cupric oxide (CuO) (space group P42/mmc, no. 131), (1 0 1) surface plane, 5.1 Å film by PBE → work function 5.6 eV; vs experimental value: CuO (tenorite, C2/c): work function 5.3 eV
C40 vanadium disilicide(0001), 6.4 Å film by PBEsol → work function 4.1 eV; vs experimental value: VSi2 (P6222): work function 3.2 eV (298 K)
ordered Hf0.5Ti0.5C(1 1 0) (space group P4/mmm, no. 123), 4.5 Å film by PBEsol → work function 3.5 eV
Se8 Sn3 Ta1, isolated sheet by r²SCAN → work function 5.6 eV
Al1 Ge1 Sr1(11-20) (space group P-6m2, no. 187), 12.9 Å film by r²SCAN → work function 3.7 eV
Fe1 W3(1 1 0) (space group Fm-3m, no. 225), 8.7 Å film by PBEsol → work function 4.9 eV
ordered Mo0.5W0.5Te2, isolated sheet by r²SCAN → work function 4.6 eV
Mo1 Pt2, (001) thin film, about 12 Å thick, with Pd for the outermost Pt by optB88-vdW → work function 5.3 eV
WC-type niobium nitride(11-20) (space group P-6m2, no. 187), 7.4 Å film by PBEsol → work function 4.1 eV; vs experimental value: NbN (phase not stated): work function 3.92 eV
Ni2 S2 Tl1(1 0 0) (space group I4/mmm, no. 139), 5.6 Å film by PBEsol → work function 4.6 eV
Ge1 Si5 Ta3(0 0 1) (space group C2, no. 5), 6.6 Å film by PBEsol → work function 4.3 eV
ZrTiN2 (space group P4/mmm), (110) surface, 4.4 Å film by PBE → work function 2.5 eV
YSc3In2N6 (space group C2/m), (100) surface, 9.8 Å film by LDA → work function 4.2 eV
Fe1 Ru3, (0001) thin film, about 8 Å thick, with Rh for the outermost Fe by PBE (remark: doubtful) → work function 5.1 eV
TiPtSi (space group Pnma), (010) surface, 7.6 Å film by r²SCAN → work function 4.7 eV
Co2 Fe3, (0001) thin film, about 8 Å thick ({111} on the underlying cubic axes), with Pd for the outermost Co by LDA → work function 4.8 eV